Compound, Space group, System, Functional, Atomic volume [Å³ per atom]
Cd3STe2, Cm, +2.4% biaxial strain in the (001) plane, PET-OMAD-S (machine-learned potential), 31.6